Computed values

At the DFT-PBEsol level, SiGe3N4O2 [P1] (+1.5% biaxial strain in the (001) plane) shows a mean electron effective mass of 0.37 m_e.
At the DFT-PBEsol level, CsMnBr₃ [P6₃/mmc] (+2% (0001) biaxial strain, out-of-plane dimension fixed) (remark: not the ground state) shows a mean electron effective mass of 1.42 m_e.